{"compound": "Ba2Ag5BiS6", "space_group": "C2/m", "system": "Se substituting for S (next to 1 Ag, 3 Ba and 2 Bi), 1 in 18", "method": "r²SCAN+SOC", "remark": "doubtful: it includes the strain energy of another functional's geometry", "substitution energy [eV]": 0.12}
{"compound": "V4Cr", "space_group": "R-3m", "system": "(10-11) surface plane, slab thickness = 3.4 Å", "method": "r2SCAN", "DOS near E_F (about ±0.2 eV) [states/eV per atom]": 1.015}
{"compound": "TaMo4S6Se4", "space_group": "Cm", "system": "Bi_Se center (site 2 of 4), 1 of 8 replaced", "method": "MVS", "DOS near E_F (about ±0.4 eV) [states/eV per atom]": 0.293}
{"compound": "TiNi4Cu3", "space_group": "I4/mmm", "system": "(100) surface plane, slab thickness = 9.1 Å", "method": "PBEsol", "surface energy [J m-2]": 2.28}
{"compound": "Sc2ZnSnN4", "space_group": "Pm", "system": "V_N^{0} center (next to 3 Sc and 1 Sn), supercell size: 32 atoms, reference: pure elements", "method": "HSE06", "remark": "doubtful: it includes the strain energy of another functional's geometry", "defect formation enthalpy ΔH_f [eV]": 2.91}
{"compound": "CaLa3Te4", "space_group": "Cmmm", "method": "r2SCAN", "DOS near E_F (about ±0.4 eV) [states/eV per atom]": 0.602}
{"compound": "TiNb2Mo", "space_group": "F-43m", "system": "(110) surface plane, slab thickness = 6.8 Å", "method": "PBEsol", "electron work function [eV]": 4.67}
{"compound": "In2Al2AsSb3", "space_group": "P3m1", "system": "(11-20) surface plane, slab thickness = 8.8 Å", "method": "LDA", "remark": "doubtful: it includes the strain energy of another functional's geometry", "surface energy [J m-2]": 0.57}
{"compound": "Fe6SiGe2", "space_group": "P-62m", "method": "WC", "DOS near E_F (about ±0.4 eV) [states/eV per atom]": 0.735, "spin polarization P close to the Fermi level [%]": -59.68, "maximum spin magnetic moment on a single atom [μB]": 2.254}
{"compound": "Ti2RuZn", "space_group": "P4/mmm", "system": "H_i^{0} center, supercell size: 32 atoms, reference: pure elements", "method": "optB88-vdW", "remark": "doubtful: it includes the strain energy of another functional's geometry", "defect formation enthalpy ΔH_f [eV]": 0.29}
{"compound": "Mg3Ir2CuIn3", "space_group": "P-62m", "method": "TM", "remark": "doubtful", "DOS near E_F (about ±0.2 eV) [states/eV per atom]": 0.440}
{"compound": "Sr2B4SnPbS12", "space_group": "P-1", "method": "BEEF-vdW", "remark": "doubtful: it includes the strain energy of another functional's geometry", "formation energy [eV per atom]": -0.73}
{"compound": "Ti2Pt2Pd", "space_group": "P4/mbm", "system": "V_Pd^{0} center, 30 atoms/cell", "method": "r2SCAN", "DOS near E_F (about ±0.4 eV) [states/eV per atom]": 0.671}
{"compound": "Ta2Nb5", "space_group": "C2/m", "system": "Nb_Ta^{0} center, 28 atoms/cell", "method": "HSE06", "DOS near E_F (about ±0.4 eV) [states/eV per atom]": 1.108}
{"compound": "rock-salt GaN", "space_group": "Fm-3m", "system": "Pb substituting for Ga, 1 in 27", "method": "HSE06", "theoretical largest E_g near the Fermi energy [eV]": 1.304, "theoretical energy gap between occupied and unoccupied states [eV]": 0.000, "measured": "undoped GaN (2H, P63mc): band gap 3.4 eV"}
{"compound": "Zr4AuGe", "space_group": "P4/mcc", "system": "(101) surface, 6.3 Å film", "method": "LDA", "DOS near E_F (about ±0.2 eV) [states/eV per atom]": 1.279}
{"compound": "Mg2TeSO8", "space_group": "P-4m2", "method": "SevenNet-l3i5 (machine-learned potential)", "excess enthalpy over a mechanical mixture of F-43m MgSO4 and F-43m MgTeO4 [meV/atom]": 9.714}
{"compound": "ScNi4Cu", "space_group": "F-43m", "system": "Cu_Sc^{0} center, supercell size: 24 atoms, reference: pure elements", "method": "optB88-vdW", "remark": "doubtful: it includes the strain energy of another functional's geometry", "defect formation enthalpy ΔH_f [eV]": 3.05}
{"compound": "Hg2Zn2S3Te", "space_group": "P3m1", "system": "(11-20) surface plane, slab thickness = 6.1 Å", "method": "HISS", "remark": "doubtful: it includes the strain energy of another functional's geometry", "surface energy [J m-2]": 0.18}
{"compound": "Tl2SeCl2Br4", "space_group": "I4/m", "method": "r2SCAN", "conduction-band effective mass [m_0]": 0.40}
{"compound": "HfWS4", "space_group": "P21", "method": "PBEsol", "unit cell dimension a [Å]": 5.706, "unit-cell edge length b [Å]": 6.242, "length of lattice vector c [Å]": 5.880, "crystal density [g cm⁻³]": 7.860, "average nearest-neighbor distance [Å]": 2.445, "angle between the a and c axes of the conventional cell [degrees]": 98.18}
{"compound": "AgAu3Hg4Se4", "space_group": "P-1", "method": "PET-MAD-S 1.6 (machine-learned potential)", "formation energy [eV per atom]": -0.15}
{"compound": "Pt2PdAl", "space_group": "P4/mbm", "method": "r²SCAN+SOC", "DOS near E_F (about ±0.4 eV) [states/eV per atom]": 0.546}
{"compound": "HfTiMoCo", "space_group": "F-43m", "system": "neutral Hf-on-Co antisite, 32-atom cell, from the pure elements", "method": "r2SCAN", "defect formation enthalpy ΔH_f [eV]": 1.07}
{"compound": "Sr3Hf3HO8", "space_group": "I4", "system": "far pair", "method": "r2SCAN", "remark": "doubtful: the moment doesn't fit the electron count, so bands are partly filled on this k-mesh", "total magnetic moment per cell [μB]": 1.25, "maximum spin magnetic moment on a single atom [μB]": 0.105}
{"compound": "Mn2AuC", "space_group": "R-3m", "system": "(11-20) surface plane, slab thickness = 4.3 Å", "method": "MACE-MPA-0 (machine-learned potential)", "surface energy [J m-2]": 1.88}
{"compound": "Sr2Ga3", "space_group": "Cmcm", "system": "(001) surface plane, slab thickness = 4.3 Å", "method": "LDA", "DOS near E_F (about ±0.2 eV) [states/eV per atom]": 0.509}
{"compound": "NbV4Pt5", "space_group": "P4/mmm", "method": "HSE06", "DOS near E_F (about ±0.4 eV) [states/eV per atom]": 0.472}
{"compound": "roterbärite (CuPdBiSe3)", "system": "(010) surface plane, slab thickness = 7.9 Å", "method": "PBEsol", "remark": "doubtful: the gap is so narrow that the bands may be crossed or inverted", "theoretical E_g^dir [eV]": 0.181}
{"compound": "ordered LaSi0.125Ge0.875", "space_group": "Cm", "method": "HSE06", "formation energy [eV per atom]": -0.93}
{"compound": "Mg5Zn4Al4", "space_group": "P-1", "system": "V_Mg^{0} center (4-fold site), 26 atoms/cell", "method": "SOGGA", "DOS near E_F (about ±0.4 eV) [states/eV per atom]": 0.387}
{"compound": "PbGeI4", "space_group": "C2/m", "method": "r²SCAN+rVV10", "conduction-band effective mass [m_0]": 0.34}